Calculated properties

At the HSE06 (relaxed in HSE06) + transition-state theory with r2SCAN prefactors level, V_O in a-In-Zn-O (In:Zn = 1:2) (156-atom sample no. 7) (remark: a learned potential made the glass; not checked against measurements) shows a defect diffusivity at 100 °C in charge state +2, as log10(D in cm²/s) of -16.8, a defect diffusivity at 200 °C in charge state +2, as log10(D in cm²/s) of -13.7, a defect diffusivity at 300 °C in charge state +2, as log10(D in cm²/s) of -11.6 and a defect diffusivity at 400 °C in charge state +2, as log10(D in cm²/s) of -10.1.

At the r2SCAN + transition-state theory level, V_O in a-In-Ga-O (In:Ga = 1:5) (180-atom sample no. 4) (remark: a learned potential made the glass; not checked against measurements; corrected for the glass's own relaxation) shows a defect diffusivity at 100 °C in charge state +2, as log10(D in cm²/s) of -16.3, a defect diffusivity at 200 °C in charge state +2, as log10(D in cm²/s) of -13.0, a defect diffusivity at 300 °C in charge state +2, as log10(D in cm²/s) of -10.9 and a defect diffusivity at 400 °C in charge state +2, as log10(D in cm²/s) of -9.4.

According to HISS + transition-state theory with r2SCAN prefactors, an O vacancy in amorphous Ga-Zn oxide (Ga:Zn = 1:1) (162-atom sample no. 2) (remark: a learned potential made the glass; not checked against measurements; corrected for the glass's own relaxation) has a defect diffusivity at 100 °C in charge state +2, as log10(D in cm²/s) of -29.9, a defect diffusivity at 200 °C in charge state +2, as log10(D in cm²/s) of -23.9, a defect diffusivity at 300 °C in charge state +2, as log10(D in cm²/s) of -20.1 and a defect diffusivity at 400 °C in charge state +2, as log10(D in cm²/s) of -17.4.

According to HSE06 + transition-state theory with r2SCAN prefactors, an O vacancy in amorphous In-Ga-Zn oxide (In:Ga:Zn = 1:1:2) (162-atom sample no. 4) (remark: a learned potential made the glass; not checked against measurements; corrected for the glass's own relaxation) has a log10 D (cm²/s) at 100 °C, E_F at the CBM, with trapping in charge state 0 of -18.3, a log10 D (cm²/s) at 200 °C, E_F at the CBM, with trapping in charge state 0 of -14.8, a log10 D (cm²/s) at 300 °C, E_F at the CBM, with trapping in charge state 0 of -12.5 and a log10 D (cm²/s) at 400 °C, E_F at the CBM, with trapping in charge state 0 of -10.8.

According to HSE06 + transition-state theory with r2SCAN prefactors, H_i in amorphous InGaZnO4 generated with a cooling rate of 3 K/ps (168-atom sample no. 1) (remark: a learned potential made the glass; the activation energy is too high, to judge by measurements; corrected for the glass's own relaxation) has a defect diffusivity at 100 °C in charge state +1, as log10(D in cm²/s) of -19.3, a defect diffusivity at 200 °C in charge state +1, as log10(D in cm²/s) of -15.3, a defect diffusivity at 300 °C in charge state +1, as log10(D in cm²/s) of -12.7 and a defect diffusivity at 400 °C in charge state +1, as log10(D in cm²/s) of -10.9.

According to HSE06 + transition-state theory with r2SCAN prefactors, hydrogen interstitial (H_i) in amorphous In-Zn oxide with In:Zn = 1:1 (162-atom sample no. 3) (remark: a learned potential made the glass; the activation energy is too high, to judge by measurements) has a defect diffusivity at 100 °C in charge state +1, as log10(D in cm²/s) of -15.3, a defect diffusivity at 200 °C in charge state +1, as log10(D in cm²/s) of -12.4, a defect diffusivity at 300 °C in charge state +1, as log10(D in cm²/s) of -10.4 and a defect diffusivity at 400 °C in charge state +1, as log10(D in cm²/s) of -9.1.

At the HSE06 (relaxed in HSE06) + transition-state theory with r2SCAN prefactors level, interstitial H in amorphous In-Ga-Zn oxide (In:Ga:Zn = 1:3:6) (154-atom sample no. 1) (remark: a learned potential made the glass; the activation energy is too high, to judge by measurements) shows a log10 D (cm²/s) at 100 °C, E_F at the CBM, with trapping in charge state -1 of -17.4, a log10 D (cm²/s) at 200 °C, E_F at the CBM, with trapping in charge state -1 of -14.0, a log10 D (cm²/s) at 300 °C, E_F at the CBM, with trapping in charge state -1 of -11.8 and a log10 D (cm²/s) at 400 °C, E_F at the CBM, with trapping in charge state -1 of -10.3.

According to HSE06 + transition-state theory with r2SCAN prefactors, V_O in a-In-Ga-O (In:Ga = 1:2) (180-atom sample no. 2) (remark: a learned potential made the glass; not checked against measurements; corrected for the glass's own relaxation) has a defect diffusivity at 100 °C in charge state +2, as log10(D in cm²/s) of -22.0, a defect diffusivity at 200 °C in charge state +2, as log10(D in cm²/s) of -17.7, a defect diffusivity at 300 °C in charge state +2, as log10(D in cm²/s) of -14.8 and a defect diffusivity at 400 °C in charge state +2, as log10(D in cm²/s) of -12.8.

According to DD-PBE0 + transition-state theory with r2SCAN prefactors, a-Ga2O3 containing one V_O (180-atom sample no. 1) (remark: a learned potential made the glass; not checked against measurements; the highest saddle's energy is only estimated) has a defect diffusivity at 100 °C in charge state +2, as log10(D in cm²/s) of -27.9, a defect diffusivity at 200 °C in charge state +2, as log10(D in cm²/s) of -22.2, a defect diffusivity at 300 °C in charge state +2, as log10(D in cm²/s) of -18.5 and a defect diffusivity at 400 °C in charge state +2, as log10(D in cm²/s) of -15.8.

According to DD-PBE0 + transition-state theory with r2SCAN prefactors, oxygen vacancy (V_O) in amorphous indium gallium zinc oxide with In:Ga:Zn = 1:2:1 (171-atom sample no. 1) (remark: a learned potential made the glass; not checked against measurements) has a defect diffusivity at 100 °C in charge state +2, as log10(D in cm²/s) of -21.9, a defect diffusivity at 200 °C in charge state +2, as log10(D in cm²/s) of -17.3, a defect diffusivity at 300 °C in charge state +2, as log10(D in cm²/s) of -14.4 and a defect diffusivity at 400 °C in charge state +2, as log10(D in cm²/s) of -12.3.

According to HSE06 (relaxed in HSE06) + transition-state theory with r2SCAN prefactors, hydrogen interstitial (H_i) in amorphous In-Ga oxide with In:Ga = 2:1 (180-atom sample no. 4) (remark: a learned potential made the glass; the activation energy is too high, to judge by measurements) has a defect diffusivity at 100 °C in charge state +1, as log10(D in cm²/s) of -17.7, a defect diffusivity at 200 °C in charge state +1, as log10(D in cm²/s) of -14.4, a defect diffusivity at 300 °C in charge state +1, as log10(D in cm²/s) of -12.2 and a defect diffusivity at 400 °C in charge state +1, as log10(D in cm²/s) of -10.7.

At the DD-PBE0 + transition-state theory with r2SCAN prefactors level, oxygen vacancy (V_O) in amorphous indium gallium zinc oxide with In:Ga:Zn = 4:1:1 (174-atom sample no. 3) (remark: a learned potential made the glass; not checked against measurements) shows a log10 D (cm²/s) at 100 °C, E_F at the CBM, with trapping in charge state 0 of -16.4, a log10 D (cm²/s) at 200 °C, E_F at the CBM, with trapping in charge state 0 of -13.3, a log10 D (cm²/s) at 300 °C, E_F at the CBM, with trapping in charge state 0 of -11.3 and a log10 D (cm²/s) at 400 °C, E_F at the CBM, with trapping in charge state 0 of -10.0.

At the DD-PBE0 + transition-state theory with r2SCAN prefactors level, oxygen vacancy (V_O) in amorphous indium gallium zinc oxide with In:Ga:Zn = 2:1:2 (161-atom sample no. 3) (remark: a learned potential made the glass; not checked against measurements) shows a defect diffusivity at 100 °C in charge state +2, as log10(D in cm²/s) of -20.2, a defect diffusivity at 200 °C in charge state +2, as log10(D in cm²/s) of -16.3, a defect diffusivity at 300 °C in charge state +2, as log10(D in cm²/s) of -13.7 and a defect diffusivity at 400 °C in charge state +2, as log10(D in cm²/s) of -12.0.

At the HISS + transition-state theory with r2SCAN prefactors level, an O vacancy in amorphous In-Ga-Zn oxide (In:Ga:Zn = 1:4:1) (174-atom sample no. 8) (remark: a learned potential made the glass; not checked against measurements) shows a log10 D (cm²/s) at 100 °C, E_F at the CBM, with trapping in charge state 0 of -33.4, a log10 D (cm²/s) at 200 °C, E_F at the CBM, with trapping in charge state 0 of -26.4, a log10 D (cm²/s) at 300 °C, E_F at the CBM, with trapping in charge state 0 of -21.8 and a log10 D (cm²/s) at 400 °C, E_F at the CBM, with trapping in charge state 0 of -18.6.

At the DD-PBE0 + transition-state theory with r2SCAN prefactors level, oxygen vacancy (V_O) in amorphous indium gallium zinc oxide with In:Ga:Zn = 1:3:2 (168-atom sample no. 1) (remark: a learned potential made the glass; not checked against measurements; corrected for the glass's own relaxation) shows a log10 D (cm²/s) at 100 °C, E_F at the CBM, with trapping in charge state 0 of -32.3, a log10 D (cm²/s) at 200 °C, E_F at the CBM, with trapping in charge state 0 of -25.7, a log10 D (cm²/s) at 300 °C, E_F at the CBM, with trapping in charge state 0 of -21.4 and a log10 D (cm²/s) at 400 °C, E_F at the CBM, with trapping in charge state 0 of -18.3.

At the HSE06 + transition-state theory with r2SCAN prefactors level, oxygen vacancy (V_O) in amorphous indium gallium zinc oxide with In:Ga:Zn = 5:1:3 (mean over samples) (remark: a learned potential made the glass; not checked against measurements) shows a defect diffusivity at 100 °C in charge state +2, as log10(D in cm²/s) of -20.2, a defect diffusivity at 200 °C in charge state +2, as log10(D in cm²/s) of -16.2, a defect diffusivity at 300 °C in charge state +2, as log10(D in cm²/s) of -13.6 and a defect diffusivity at 400 °C in charge state +2, as log10(D in cm²/s) of -11.8.